Compound & Case & Functional & Remark & Infrared intensity (per cell, field normal to the surface) [km/mol] \\
\hline
α-cristobalite SiO$_2$(101) with a single-silanol density of 4.9 nm⁻² & band of the Si-O stretch of O bonded to Ru and Si (one mode per cell) at the reacting site after the step O-Ru(C5H5)(CO)2* + H2O → O-Ru(OH)(CO)2* + CpH (earlier: RuCpEt(CO)2 binds at O-H and loses Et as C2H6), slab model with a cell area of 1.6 nm² & rev-vdW-DF2 & not checked against measurements; the product may have lower forms & 140 \\